First-principles data

Crystal	Symmetry	System	Method	Remark	Surface energy [J/m2]
(11-20)-oriented trigonal CoGePt surface	P3m1	6.1 Å thin film	GGA-PBEsol	-	1.6
(100)-oriented tetragonal CdCl2F2Rb2 surface	I4/mmm	11.4 Å thin film	PET-MAD-S 1.6 (machine-learned potential)	-	0.3
(010)-oriented monoclinic Cs2H5N surface	Cm	10.9 Å thin film	GGA-PBEsol	-	0.2
(001)-oriented monoclinic NbTa10 surface	C2/m	21.3 Å thin film	HSE	doubtful: it includes the strain energy of another functional's geometry	2.8